Computed values

When the reaction CoCl(NH2)(g) + e⁻ → Co(NH2)(g) + Cl⁻(g) is calculated with PBE0-D3(BJ)//ωB97X-D3(BJ) (remark: not checked against measurements), the thermochemical threshold energy at 0 K is 1.03 eV.
When the reaction [C8H17O3P]H* + RuO4 → [C8H17O3P]ORuO2(OH)* at a full inhibitor layer of octylphosphonic acid (bound by OctPO3H2 + NH2* → PC8H18O3* + NH3; 4.3 per nm²), less one molecule per cell, on NH2/NH-terminated amorphous Si3N4 (4.3 NH2/nm², 4.3 NH/nm²) (1.16 nm² periodic slab model) is calculated with r²SCAN+rVV10 (remark: not checked against measurements; its edge-sharing tetrahedra may be unusually reactive; one patch of a glass that a learned potential made; the reference layer relaxed to a lower form; the slab has a lower form), the reaction energy (from the separated reactants to the adsorbed products) is -1.30 eV.
We ran ωB97X-D3(BJ) on gaseous Ru(CO)3(NMe3) (name: tricarbonyl(trimethylamine)ruthenium) and found that its largest C-Ru-N angle is 172 degrees.
We ran B3LYP-D4/C-PCM with no outer waters on [Ce(NO3)(H2O)8]2+ (solvent: water) (capped square antiprismatic, doublet, ligand bound by 1 O; ligand, in any protonation state: nitrate) and found that its O-H bond length of the most positive H is 0.970 Å, its zero-point energy is 545.2 kJ/mol and its coordination number of Ce is 9.
We ran r²SCAN+rVV10 on barium-doped ZrO2, monoclinic P21/c polymorph, 3.12% cation-site substitution, 1.56% of O sites vacant as compensation (in-plane lattice fixed to the polar phase's (001) plane at 0% biaxial strain, most stable orientation of this phase, one Zr31BaO63 special quasirandom structure) (remark: not checked against measurements) and found that its energy relative to the polar Pca21 film is -17.1 meV per formula unit.
When Y2Ni12As7 (space group P-6, No. 174) (after r2SCAN structural relaxation) is calculated with DFT-PBEsol, the product ρλ of resistivity and mean free path (constant mean free path, along a) is 50.8 ×10⁻¹⁶ Ω m², the product ρλ of resistivity and mean free path (constant mean free path, along c) is 14.6 ×10⁻¹⁶ Ω m² and the product ρλ of resistivity and mean free path (constant mean free path, from the conductivity's mean over directions) is 27.8 ×10⁻¹⁶ Ω m².
When single Sn atom on freestanding pristine monolayer 1H-MoS2 is calculated with HSE06+rVV10 on r²SCAN+rVV10 geometries (remark: the same calculation in r2SCAN+rVV10 missed its lab check), the binding energy (at its deepest site, against the free atom, positive if bound) is 1.15 eV and the energy relative to the free atom (at the transition state for passing through) is 4.49 eV.
When a Zn atom (bonded to 4 O; 3.99 Å from the defect) at an O vacancy (charge +2; the missing O was bonded to 1 Ga and 2 Zn; nearest metals Ga at 1.8 Å, Zn at 2.1 Å, Zn at 2.2 Å, Ga at 3.2 Å and Zn at 3.5 Å) in amorphous Ga-Zn mixed oxide with a molar Ga-to-Zn ratio of 1:1 is calculated with DFT-r2SCAN (remark: not checked against measurements; a learned potential made the glass; without the cell's charged background, about 0.2 eV higher per unit of positive charge; with the core hole its sign may differ), the initial-state Zn 1s binding-energy shift (relative to its element's mean in the defect-free film) is -0.13 eV and the initial-state Zn 1s binding-energy shift (relative to the same atom without the defect) is 0.21 eV.
We ran r²SCAN+rVV10//rev-vdW-DF2 on *Ta(NH2)Cl2 → *Ta(HCl)(NH)Cl on ε-TaN(10-11) (N-terminated) (remark: this method puts whole depositions too far uphill) and found that its reaction energy (each species adsorbed separately) is 1.74 eV.
We ran optB88-vdW//rev-vdW-DF2 on NH2 adsorbed on Ru(0001) precovered with 1.3 dmpd per nm² (1.59 nm² cell, dmpd: 2,4-dimethylpentadienyl) (remark: the same calculation in rev-vdW-DF2 missed its lab check on clean surfaces; the clean surface's cell may differ in width) and found that its change in adsorption energy from the clean surface (positive if weaker) is 0.13 eV.
We ran DFT-r2SCAN on an O atom (bonded to 3 In and 1 Ga at 1.88 to 2.32 Å) in amorphous InGaZnO4 (cooled at 270 K/ps) (defect-free, quenched sample 8) (remark: such values missed their lab check; a learned potential made the glass; the sign means little, as η is near 1) and found that its quadrupole coupling C_Q of ¹⁷O is -1.97 MHz and its field-gradient asymmetry η is 0.96.
We ran ωB97M-V//ωB97X-D3(BJ) on the gas-phase dissociation CoCp⁺ → Co + Cp⁺ (remark: not checked against measurements; unsure, as CCSD(T) disagrees) and found that its dissociation energy at 0 K is 4.66 eV.
When a B–vacancy defect pair (BAl–VAl) in aluminum nitride (at the energy minimum of the migration path) is calculated with DFT-PBEsol (remark: a rival form or path lies close; not checked against measurements), the lowest principal value of the elastic dipole (positive if it expands the crystal) (charge -3, Fermi level at the valence band top) is -27.7 eV, the middle principal value of the elastic dipole (positive if it expands the crystal) (charge -3, Fermi level at the valence band top) is 6.0 eV and the highest principal value of the elastic dipole (positive if it expands the crystal) (charge -3, Fermi level at the valence band top) is 11.9 eV.
When the aqueous equilibrium [Fe(NO3)2(H2O)4]⁺ + NO3⁻ ⇌ [Fe(NO3)3(H2O)2] + 2 H2O (ligand, in any protonation state: nitrate) is calculated with LC-ωPBE-D3(BJ)/SMD//B3LYP-D4 with no outer waters (remark: the same calculation in ωB97M-V/SMD missed its lab check; the method's mean absolute error on like measurements is 8.8 log units), the log10 of the binding constant at 25 °C is 5.2.
We ran a collision-limit estimate on ωB97M(2)//PBE0-D3(BJ) on the gas-phase reaction Ga(CH2SiMe3)Cl2 → GaCl2 + CH2SiMe3 (remark: not checked against measurements) and found that its log10 of an upper bound on the high-pressure rate constant in s⁻¹ (200 °C) is -16.7, its log10 of an upper bound on the high-pressure rate constant in s⁻¹ (300 °C) is -10.3 and its log10 of an upper bound on the high-pressure rate constant in s⁻¹ (400 °C) is -5.8.
We ran HSE06-D3//r²SCAN+rVV10 on AlMe2Cl adsorbate on pristine Cu2O(111) (coverage 0.81 per nm², reacted: split into AlCH3Cl (on Cu and O) and CH3O (with O from the surface, unbound), 1 Al-C bond opened) (remark: not checked against measurements; counts from the monomer, though the vapour can be largely dimers; the surface is metastable, as it has a lower form; other products may be lower) and found that its reactive adsorption energy from the gas (negative if exothermic) is -4.30 eV.
When the asymmetric 50.1° grain boundary (2 -3 0)/(-2 8 -7) (Σ39) in fcc Rh is calculated with DFT-PBEsol (remark: not checked against measurements), the grain boundary energy is 1.74 J/m².
When PtBi2 (space group P31m) (r2SCAN structure) is calculated with DFT-PBEsol (remark: without dispersion, so weakly bound layers or chains may lie too far apart), the ballistic conductance per area (across the (0001) plane) is 0.273 ×10¹⁵ S/m², the ballistic conductance per area (across the (10-10) plane) is 0.227 ×10¹⁵ S/m², the ballistic conductance per area (across the (11-20) plane) is 0.232 ×10¹⁵ S/m² and the ballistic conductance per area (across the (10-11) plane) is 0.264 ×10¹⁵ S/m².
We ran ωB97M-V//ωB97X-D3(BJ) on cleavage of free Mn(O2CH)2⁺ into Mn(O2CH) and O2CH with the charge remaining on Mn(O2CH) (remark: not checked against measurements) and found that its dissociation energy at 0 K is 3.33 eV.
We ran PBEsol + Boltzmann transport with electron-phonon scattering on platinum cobaltate delafossite (remark: the same calculation in r2SCAN missed its lab check; may not be converged) and found that its phonon-limited resistivity at 295 K (along a) is 2.55 μΩ cm, its phonon-limited resistivity at 295 K (along c) is 2120 μΩ cm, its phonon-limited resistivity at 295 K (from the conductivity's mean over directions) is 3.82 μΩ cm and its electron mean free path at 295 K, as ρλ over the phonon-limited resistivity is 45.6 nm.
When the Pt(CH2CHCH2)* → Pt(CH2CHCH)* + H* step on the Si-terminated PtSi(011) slab (axes b < a < c) is calculated with rev-vdW-DF2 (remark: this method puts whole depositions too far uphill), the reaction energy (each species adsorbed separately) is -0.09 eV.
When a free-standing 0.41 nm thick (100) film of Au (space group Fm-3m) (2 atomic layers, 300 K, current along [011]) is calculated with RPBE on rescaled r²SCAN geometries (remark: not checked against measurements), the ballistic conductance per width (Fermi level shifted by -0.2 eV) is 4.96 G₀/nm, the ballistic conductance per width (Fermi level shifted by -0.1 eV) is 5.07 G₀/nm, the ballistic conductance per width (Fermi level shifted by +0.1 eV) is 5.28 G₀/nm and the ballistic conductance per width (Fermi level shifted by +0.2 eV) is 5.39 G₀/nm.
We ran ωB97M-V//ωB97X-D3(BJ) on the gas-phase dissociative electron attachment e⁻ + CHFI → CFI + H⁻ (remark: not checked against measurements) and found that its thermochemical threshold energy at 0 K is 2.56 eV.
When O in an interstitial site at the commensurate RuAl(110)/TiN(111) interface with N termination on the TiN side (one solute per 1.64 nm² of interface, lattice-matched at 13:21 surface cells with a 11.3° twist, mismatch strain of 1.7% and -1.2% taken up by TiN) is calculated with DFT-r2SCAN (remark: this method missed its lab check; an idealized interface, with no sites tried inside the TiN; the host has moments that may be an artifact), the Rice-Wang change in the work of separation per solute atom (negative if embrittling) (solute on the TiN fracture surface) is 0.77 eV and the change in the work of separation per area (solute on the TiN fracture surface) is 0.08 J/m².